Calculated properties

VRu₂Si [P4/mmm, #123] by PET-OMAD-S (machine-learned potential) => heat of formation -0.55 eV/atom
CuGaC₄P₂N₂ [Cmm2, #35] by r2SCAN+D3(BJ)-ATM (remark: doubtful: it relaxed to a cell whose proportions differ from the given one's by over 8%) => V/N 23.1 Å³/atom
ordered Cd₀.₅Hg₀.₅Te [R3m, #160] by r2SCAN (remark: doubtful) => directionally averaged lattice thermal conductivity κ_L at 300 K 1.554 W/mK, c-axis lattice thermal conductivity at 300 K 1.530 W/mK, average lattice thermal conductivity of the isotopically pure crystal at 300 K 1.561 W/mK
La₄Sc₂O₉ [P3̄m1, #164] by MACE-MPA-0 (machine-learned potential) => heat of formation -3.50 eV/atom
PbSnZn2Te4 [I-4] by PBEsol (remark: doubtful) => ε_∞ (isotropic average) 12.25, long-wavelength refractive index n_∞ averaged over polarisation directions 3.500
Bi₂In₂S [R3̄m, #166] by HISS => V/N 27.3 Å³/atom
BaHfS3 [R-3c] by PBEsol => V/N 23.9 Å³/atom
Sb₂Te₂O₇ [C2/m, #12] by DD-r2SCANH+SOC => calculated lowest direct band-gap energy E_dir 4.453 eV